According to LDA, N$_{O}$ in rutile tin dioxide (1 in 16) (remark: doubtful: it includes the strain energy of another functional's geometry) has a substitution energy of 4.44 eV.

According to LDA, Au$_{Mg}$ in akimotoite (magnesium metasilicate) (1 in 14) has a substitution energy of 8.68 eV.

At the MACE-MPA-0 (machine-learned potential) level, Ta$_{Ti}$ in ordered Hf$_{0.25}$Zr$_{0.25}$Ti$_{0.5}$Si$_2$ [#8] (1 in 4) shows a substitution energy of 0.64 eV.

At the PBE+D3(BJ) level, Ag$_{Cd}$ in cadmium diarsenide [#98] (1 in 8) (remark: doubtful: it includes the strain energy of another functional's geometry) shows a substitution energy of 1.06 eV.

At the PBE+D3(BJ) level, P substituting for Se (site 1 of 3) in Sb2As2Se3Te3 [Cm] (1 in 9) shows a substitution energy of 1.04 eV.

According to PBE, P$_{C}$ (next to 2 Hf and 4 Ta) in HfTa$_3$C$_4$ [#166] (under +3% of biaxial strain in the (111) plane, 1 in 16) has a substitution energy of 1.07 eV.

At the revPBE level, Al substituting for Sn in Cd6SnSb [P4/mmm] (1 in 4) (remark: doubtful: it includes the strain energy of another functional's geometry) shows a substitution energy of 0.36 eV.

According to MACE-MPA-0 (machine-learned potential), Mn$_{W}$ in tetragonal tungsten disilicide (1 in 9) has a substitution energy of 0.43 eV.

At the LDA level, Al$_{Fe}$ in FeCoSi$_4$ [#166] (1 in 4) (remark: doubtful: it includes the strain energy of another functional's geometry) shows a substitution energy of 1.54 eV.

At the PBEsol level, As$_{Si}$ in B20 nickel monosilicide (1 in 16) shows a substitution energy of 1.25 eV.

At the PET-OMat-S (machine-learned potential) level, P$_{C}$ (5-fold site) in rhombohedral aluminum carbide (1 in 12) shows a substitution energy of 1.13 eV.

At the r2SCAN level, H substituting for O (next to 2 Ta) in TaNbO5 [Pm] (1 in 20) shows a substitution energy of 4.13 eV.

At the PBEsol level, Mg$_{Al}$ in Ga$_2$AlN$_2$As [#156] (1 in 4) shows a substitution energy of -0.48 eV.

According to PBEsol, Mo$_{Nb}$ in yttrium niobate [#13] (1 in 4) has a substitution energy of 3.30 eV.

According to PBE, Pb$_{Ga}$ (site 1 of 2) in ordered Ga$_{0.5}$Al$_{0.5}$N [#156] (1 in 8) (remark: doubtful: it includes the strain energy of another functional's geometry) has a substitution energy of 4.36 eV.

According to PBE, P$_{O}$ (site 1 of 6) in ordered Ga$_{0.5}$Al$_{1.5}$O$_3$ [#8] (1 in 18) (remark: doubtful: it includes the strain energy of another functional's geometry) has a substitution energy of 6.75 eV.